We ran PBEsol on Sc2InN3 (I4/mmm, #139) (under uniaxial strain of +2.4% in the [001] direction) and found that its strain averaged over the two transverse directions is -0.560 %.
When GaAl2P2Sb (P3m1, #156) (under uniaxial strain of +1% in the [0001] direction) is calculated with PBEsol, the strain averaged over the two transverse directions is -0.201 %.
We ran PBEsol on AgAlS2 (P3m1, #156) (under uniaxial strain of +0.75% in the [0001] direction) and found that its strain averaged over the two transverse directions is -0.228 %.
We ran PBEsol on TiSiC2 (P3m1, #156) (under uniaxial strain of -1% in the [0001] direction) and found that its strain averaged over the two transverse directions is 0.287 %.
We ran PBEsol on ordered Mg0.5Zn0.5O (R3m, #160) (under uniaxial strain of +2.25% in the [11-20] direction) and found that its strain averaged over the two transverse directions is -0.840 %.
When cubic ZnTe (under uniaxial strain of +2% in the [111] direction) is calculated with PBEsol (remark: doubtful), the strain averaged over the two transverse directions is -0.370 %.
When AlBPSb (P3m1, #156) (under uniaxial strain of +0.8% in the [0001] direction) is calculated with PBEsol, the strain averaged over the two transverse directions is -0.112 %.
When HfSiC2 (P3m1, #156) (under uniaxial strain of -0.8% in the [1-100] direction) is calculated with PBEsol, the strain averaged over the two transverse directions is 0.249 %.
When K2NiF4-type Ba2SnO4 (under uniaxial strain of +1.6% in the [001] direction) is calculated with PBEsol, the strain averaged over the two transverse directions is -0.445 %.
We ran r2SCAN on θ-TaN (P-6m2, #187) (under uniaxial strain of +3% in the [0001] direction) and found that its strain averaged over the two transverse directions is -0.465 %.
When wurtzite AlN (P6_3mc, #186) (under uniaxial strain of +1.5% in the [1-100] direction) is calculated with PBEsol, the strain averaged over the two transverse directions is -0.380 %.
When D022 NbAl3 (I4/mmm) (-2% uniaxial strain along [110]) is calculated with PBEsol, the strain averaged over the two transverse directions is 0.246 %.
When hcp Sc (P6_3/mmc, #194) (under uniaxial strain of -4.5% in the [0001] direction) is calculated with PBEsol, the strain averaged over the two transverse directions is 0.948 %.
When MoP (P-6m2, #187) (under uniaxial strain of +0.75% in the [1-100] direction) is calculated with PBEsol, the strain averaged over the two transverse directions is -0.183 %.
We ran r2SCAN on ordered Ge0.25Si0.75 (P3m1, #156) (under uniaxial strain of -1% in the [0001] direction) and found that its strain averaged over the two transverse directions is 0.135 %.
We ran r2SCAN on B2NP (P-4m2, #115) (under uniaxial strain of +0.5% in the [001] direction) and found that its strain averaged over the two transverse directions is -0.098 %.